Simulation summary

compound & system & method & remark & result \\
\hline
bare W(110) & reaction HfCp2Me2 → Hf(C5H5)2Me* + Me* (HfCp2Me2 = bis(cyclopentadienyl)dimethylhafnium) at a full inhibitor layer of aniline (bound by aniline → C6H6N* + ½ H2; 2.7 per nm²), 1.48 nm² cell, gas at 10 Pa & transition-state theory on rev-vdW-DF2//r2SCAN+rVV10 & not checked against measurements; from a constrained structure, not a true saddle; its electronic state is in doubt; with estimated vibrations & log10 of the rate constant of the reaction from the adsorbed state in s⁻¹ (250 °C) -19.1 \\
amorphous MoO$_{3}$ with 4.1 OH/nm² (model of the native oxide on Mo) & reaction Ru(tmm)(CO)3 → Ru(tmm)(CO)2* + CO (Ru(tmm)(CO)3 = tricarbonyl(trimethylenemethane)ruthenium) at a full inhibitor layer of bis(dimethylamino)dimethylsilane (bound by SiMe2(NMe2)2 + H* → SiC4H12N* + C2H7N; 2.0 per nm²), less one molecule per cell,, lateral cell area 1.46 nm², under 10 Pa of gas & transition-state theory on optB88-vdW//r2SCAN+rVV10 & not checked against measurements; an unconfirmed saddle; one patch of a glass that a learned potential made; with estimated vibrations & log10 of the rate constant of the reaction from the adsorbed state in s⁻¹ (250 °C) -3.7 \\
a-TiO$_{2}$ (4.1 OH/nm²) & reaction O-[C5H13O2Si]* + HfCl4 → O-HfCl3* + [C5H13O2Si]Cl* at a full inhibitor layer of trimethoxy(propyl)silane (bound by Si(nPr)(OMe)3 + H* → SiC5H13O2* + CH4O; 2.0 per nm²), lateral cell area 1.46 nm², under 10 Pa of gas & transition-state theory on HSE06-D3(BJ)//r2SCAN+rVV10 & not checked against measurements; from a constrained structure, not a true saddle; one patch of a glass that a learned potential made; the top may be a constrained point on the way into the layer; with estimated vibrations & log10 of the rate constant of the reaction from the adsorbed state in s⁻¹ (250 °C) 4.1 \\
rutile SnO$_{2}$(110) with 4.7 nm⁻² terminal OH and 4.7 nm⁻² bridging OH & reaction O-H* + Hf(NMe2)4 → O-Hf(NMe2)3* + HNMe2 (Hf(NMe2)4 = tetrakis(dimethylamido)hafnium) at a full inhibitor layer of (dimethylamino)trimethylsilane (bound by SiMe3(NMe2) + H* → SiC3H9* + C2H7N; 2.3 per nm²), lateral cell area 1.29 nm², under 10 Pa of gas & transition-state theory on HSE06-D3(BJ)//r2SCAN+rVV10 & not checked against measurements; from a constrained structure, not a true saddle; may be too low, as electrons probably enter the slab's coarsely sampled conduction band; sensitive to the slab's thickness; with estimated vibrations & log10 of the rate constant of the reaction from the adsorbed state in s⁻¹ (250 °C) -13.8 \\
a-SiO$_{2}$ (4.1 OH/nm²) & reaction Ru(tmm)(CO)3 → Ru(tmm)(CO)2* + CO (Ru(tmm)(CO)3 = tricarbonyl(trimethylenemethane)ruthenium) at a full inhibitor layer of (dimethylamino)dimethyl(octyl)silane (bound by SiMe2(nOct)(NMe2) + H* → SiC10H23* + C2H7N; 2.8 per nm²), lateral cell area 1.45 nm², under 10 Pa of gas & transition-state theory on optB88-vdW//r2SCAN+rVV10 & not checked against measurements; from a constrained structure, not a true saddle; one patch of a glass that a learned potential made; the slab has a lower form; with estimated vibrations & log10 of the rate constant of the reaction from the adsorbed state in s⁻¹ (250 °C) -30.9 \\
a-HfO$_{2}$ (6.7 OH/nm²) & reaction [C6H4N3]* + Hf(NMe2)4 → NMe2* + [C6H4N3]Hf(NMe2)3* (Hf(NMe2)4 = tetrakis(dimethylamido)hafnium) at a full inhibitor layer of benzotriazole (bound by benzotriazole + OH* → C6H4N3* + H2O; 4.2 per nm²), less one molecule per cell,, lateral cell area 1.19 nm², under 10 Pa of gas & transition-state theory on HSE06-D3(BJ)//r2SCAN+rVV10 & not checked against measurements; from a constrained structure, not a true saddle; one patch of a glass that a learned potential made; the top is only an upper limit; the top may be a constrained point on the way into the layer; the top of the way in, as none of the reaction's own was located; with estimated vibrations & log10 of the rate constant of the reaction from the adsorbed state in s⁻¹ (250 °C) -4.1 \\
Ge(100)-(2×1), with one H on each dimer atom & reaction Ge-H* + MoF6 → Ge-MoF5* + HF, 1.28 nm² cell, gas at 10 Pa & transition-state theory on rev-vdW-DF2//r2SCAN+rVV10 & this method missed its lab check on sticking probabilities; an electron probably moves on adsorption; the path was followed in a higher electronic state; with estimated vibrations & log10 of the rate constant of the reaction from the adsorbed state in s⁻¹ (250 °C) -3.2 \\
clean TiN(100) & reaction [C3H7O]* + Ru(tmm)(CO)3 → [C3H7O]Ru(tmm)(CO)2* + CO (Ru(tmm)(CO)3 = tricarbonyl(trimethylenemethane)ruthenium) at a full inhibitor layer of isopropanol (bound by iPrOH → C3H7O* + ½ H2; 5.0 per nm²), less one molecule per cell,, lateral cell area 1.78 nm², under 10 Pa of gas & transition-state theory on optB88-vdW//r2SCAN+rVV10 & not checked against measurements; from a constrained structure, not a true saddle; its electronic state is in doubt; other bonds change too; with estimated vibrations & log10 of the rate constant of the reaction from the adsorbed state in s⁻¹ (250 °C) -24.5 \\
clean Co(0001) & reaction MoCl5 → MoCl4* + Cl* at a full inhibitor layer of butanethiol (bound by BuSH → C4H9S* + ½ H2; 6.1 per nm²), lateral cell area 1.47 nm², under 10 Pa of gas & transition-state theory on rev-vdW-DF2//r2SCAN+rVV10 & not checked against measurements; a surface atom is drawn up, over an unknown barrier; from a constrained structure, not a true saddle; the adsorbed precursor is ionized, so this holds only at about one per cell; with estimated vibrations & log10 of the rate constant of the reaction from the adsorbed state in s⁻¹ (400 °C) -13.3 \\
wurtzite CoO(0001) with 5.7 bridging OH per nm² (a model of cobalt's native oxide) & reaction HfCl4 → HfCl3* + Cl* at a full inhibitor layer of butylphosphonic acid (bound by BuPO3H2 → PC4H10O3* + H*; 2.8 per nm²), 1.40 nm² cell, gas at 10 Pa & transition-state theory on optB88-vdW//r2SCAN+rVV10 & not checked against measurements; a higher saddle may lie on the way; from a constrained structure, not a true saddle; this method nearly closes the oxide's gap; with estimated vibrations & log10 of the rate constant of the reaction from the adsorbed state in s⁻¹ (250 °C) 7.6 \\
clean Cu(100) & reaction [C6H5N]H* + Hf(NMe2)4 → [C6H5N]Hf(NMe2)3* + HNMe2 (Hf(NMe2)4 = tetrakis(dimethylamido)hafnium) at a full inhibitor layer of aniline (bound by aniline → C6H6N* + ½ H2; 3.9 per nm²), less one molecule per cell,, lateral cell area 1.01 nm², under 10 Pa of gas & transition-state theory on optB88-vdW//r2SCAN+rVV10 & not checked against measurements; with estimated vibrations & log10 of the rate constant of the reaction from the adsorbed state in s⁻¹ (250 °C) -2.5 \\
clean NiAl(110) & reaction Hf(NEtMe)4 → Hf(NEtMe)3* + NEtMe* (Hf(NEtMe)4 = tetrakis(ethylmethylamido)hafnium), lateral cell area 0.92 nm², under 10 Pa of gas & transition-state theory on rev-vdW-DF2//r2SCAN+rVV10 & this method missed its lab check on sticking probabilities; crowded by its periodic images & log10 of the rate constant of the reaction from the adsorbed state in s⁻¹ (250 °C) 7.5 \\